Calculated properties

When Nb-terminated Nb2AlC(0001) (211 MAX structure) with a Ba(110) overlayer is calculated with r²SCAN+rVV10, the work of separation is 1.92 J/m², the W_adh (upper limit 2 × metal surface energy) is 0.80 J/m², the equilibrium contact angle is 0 ° and the equilibrium interfacial distance d0 is 2.99 angstrom.
When LaPO4(010) (monazite structure) with a Cr(110) overlayer is calculated with r²SCAN+rVV10, the equilibrium interfacial distance d0 is 1.59 angstrom.
When P-3m1 ZrTe2(0001) on P63/mmc InSe(0001) is calculated with r²SCAN+rVV10 (remark: this method failed a lab check: work of separation), the work of separation is 0.29 J/m².
When hexagonal Ti(10-10)/rhombohedral NaBiO3(0001) is calculated with r²SCAN+rVV10 (remark: this method failed a lab check: work of separation), the work of separation is 7.59 J/m².
When NiSi on c-BN(001) is calculated with r²SCAN with HSE06 band edges (remark: this method failed its lab check), the n-type Schottky barrier height is 2.94 eV and the p-type Schottky barrier height is 2.84 eV.
We ran r²SCAN with hybrid band edges on the amorphous Si0.6Al0.4O1.1N0.47/GaN heterojunction (remark: a learned potential made the glass; this method failed a lab check: barrier for electrons) and found that its conduction band offset (insulator relative to the semiconductor) is 2.781 eV.
We ran r²SCAN+rVV10 on tetragonal TiSb2(110)/rhombohedral MoB2(01-12) and found that its work of separation is 2.69 J/m², its minimum atom–atom distance between film and substrate is 2.23 angstrom and its interfacial contact potential is 0.55 eV.
When amorphous Al2O3 with a largely disordered TaY metal gate, interfacial oxygen 7 nm⁻² is calculated with DFT-r2SCAN (remark: a learned potential made the glass; this method failed its lab check), the effective workfunction Φ_eff is 3.115 eV.
We ran DFT-r2SCAN on amorphous Ga0.7Mg0.3O1.16N0.13 on Si (remark: a learned potential made the glass; this method failed its lab check) and found that its gate dielectric density is 4.445 g cm⁻³ and its high-frequency dielectric constant of the insulator is 3.409.
When amorphous ZrO2 with a crystalline Re metal gate, interfacial oxygen 4.5 nm⁻² is calculated with r²SCAN with HSE06 band edges (remark: a learned potential made the glass; doubtful), the p-type Schottky barrier height is 3.389 eV.
When Pnma SrZrO3(010) on Fm-3m Al(100) is calculated with r²SCAN+rVV10 (remark: carriers leaked into the film; it rests on a soft mode; an idealized interface; this method failed its lab check), the reciprocal of the relaxed-ion interface capacitance per unit area is -1.5 m²/F and the relaxed-ion interfacial contribution to the equivalent oxide thickness is -0.5 angstrom.
When tetragonal Hf3Ge2(111)/monoclinic As2Te3(100) is calculated with r²SCAN+rVV10 (remark: this method failed a lab check: work of separation), the work of separation is 2.25 J/m².